Formula & Case & Method & Remark & Average electron barrier of the two contacts, poled up minus poled down [eV] & Energy asymmetry between the polar states, E(P_up) − E(P_down) [J/m2] \\
\hline
MFM capacitor at V = 0 (film: Pca21 Hf0.5Zr0.5O2 (001), both electrodes: TiN (111) with Ti termination) & 8 cation planes thick, ordered alloy, rock-salt TiN strained to fit the film, abrupt single-domain model, polarization counted from cubic fluorite, with Mo in place of the metal of the electrode's first plane at its top interface & LDA on r2SCAN+rVV10 geometries & not checked against measurements & 0.51 & -0.97 \\